compound & space group & system & method & remark & result \\
\hline
Y2PtIn intermetallic & - & (110) slab, approximately 10 Å thick, indexed in the ordered unit cell, with Al on the outermost In sites & DFT (PBEsol) & - & workfunction 3.37 eV \\
BaIrPtGa2 intermetallic & P4/nmm & (1 0 0) surface plane, 4.4 Å thin film & DFT (r2SCAN) & - & mean nearest-neighbour distance 2.561 angstrom; film thickness t from the outermost nuclear positions 2.753 angstrom; shortest interatomic distance d_min 2.457 angstrom \\
K2UO4 & I4/mmm & (001) surface, 6.6 Å film & HSEsol & - & conduction band minimum below the vacuum level 0.78 eV \\
Sc3AsS2 & P-3m1 & - & DFT (PBEsol) & without LO-TO splitting & maximum zone-center phonon frequency (no LO-TO splitting) 319 1/cm \\
Cu11Sb3 & Pm & neutral Cu vacancy (site 4 of 11), 28-atom cell & DFT (LDA) & - & DOS within ~0.4 eV of E_F 0.269 states/eV per atom \\
Ga2AlN2As & Imm2 & - & DFT (PBEsol) & - & DOS within ~0.4 eV of E_F 0.115 states/eV per atom \\
La2Cu2AsP & C2/m & - & PET-OMat-S (machine-learned potential) & - & v_t (polycrystal) 3.002 km s⁻¹; Debye temperature from elastic wave velocities 359.5 K \\
MgScCu2Ga2 intermetallic & P-3m1 & neutral Mg-site vacancy, 36 atoms/cell & N12 & - & DOS within ~0.4 eV of E_F 0.492 states/eV per atom \\
α-As2Te3 & C2/m & Be substituting for As (6-fold site), 8.33% Be & r²SCAN+rVV10 & - & length of lattice vector a 14.84 angstrom; unit cell dimension b 3.924 angstrom; lattice constant c 10.01 angstrom; mean distance between the dopant and its 6 nearest neighbours 2.763 angstrom; ΔV_atom/V_atom -0.415 % \\
MgRh2Si (magnesium rhodium silicide) & Cmcm & (0 0 1) surface plane, 7.0 Å thin film & DFT (PBEsol) & - & surface energy 2.16 J/m^2 \\
WPt6Cu intermetallic & P4/mmm & Co incorporated on the Pt sublattice (next to 4 Cu and 8 Pt), 1 out of 24 & PBEsol+DMFT & - & largest local d moment surviving at long times in the paramagnet 1.835 Bohr magnetons; maximum equal-time d-shell moment 1.976 Bohr magnetons \\
Sr2PbGe2 (strontium lead germanide) & Cmmm & neutral interstitial O, 30 atoms/cell & DFT (r2SCAN) & - & DOS within ~0.4 eV of E_F 0.343 states/eV per atom \\
Mg2TaN3 (magnesium tantalum nitride) & C2/m & - & PET-MAD-S 1.6 (machine-learned potential) & - & ΔH_f -1.37 eV atom⁻¹ \\
MnSb2S4 & P-1 & P substituting for S (site 4 of 4), 1 in 16 & v2-sregTM & not the ground state; doubtful: the moment doesn't fit the electron count, so bands are partly filled on this k-mesh & total spin moment per cell 18.86 Bohr magnetons; largest local spin magnetic moment μ_spin 4.286 Bohr magnetons \\
Fe2Si (diiron silicide) & P-3m1 & Al incorporated on the Fe sublattice (next to 3 Fe and 5 Si), 1 out of 24 & PBEsol+DMFT & - & largest local d moment surviving at long times in the paramagnet 2.314 Bohr magnetons; maximum equal-time d-shell moment 2.582 Bohr magnetons \\
GeSiC & I41md & (100) surface, 10.0 Å film & DFT (PBEsol) & - & surface energy 1.07 J/m^2 \\